DFT results

crystal & symmetry & method & G [GPa] & Young modulus [GPa] & Poisson's ratio & density [g/cm3] & incompressibility K [GPa] & universal anisotropy factor A$_{U}$ & experiment \\
\hline
La$_{2}$IrCuGe$_{4}$ & #38 & r2SCAN & 47.8 & 124 & 0.29 & 8.33 & 98.9 & 0.12 & - \\
henmilite (Ca$_{2}$Cu[B(OH)$_{4}$]$_{2}$(OH)$_{4}$) & - & r2SCAN & 22.1 & 56.5 & 0.28 & 2.52 & 42.2 & 0.39 & density 2.523 g/cm³ (henmilite, X-ray density, X-ray diffraction) \\
K$_{2}$NaCo(CN)$_{6}$ & #14 & r2SCAN & 8.6 & 22.7 & 0.32 & 1.95 & 20.3 & 0.55 & - \\
Sc$_{3}$In$_{2}$Ga & #123 & r2SCAN & 40.3 & 102 & 0.27 & 5.71 & 74.9 & 1.2 & - \\